First-principles data

PET-OMat-S (machine-learned potential) gives hexagonal Nb$_4$CrC$_2$N$_3$ [P$\bar{6}$m2] an incompressibility of 308 GPa.
PET-OMat-S (machine-learned potential) predicts that monoclinic RuPdSi$_2$ [P2$_1$] has an incompressibility of 196 GPa.
MACE-MPA-0 (machine-learned potential) predicts that rhombohedral SnGeC$_3$ [R3m] has an incompressibility of 159 GPa.
MACE-MPA-0 (machine-learned potential) predicts that orthorhombic HgMn$_2$SSe$_2$ [Imm2] has an incompressibility of 40 GPa.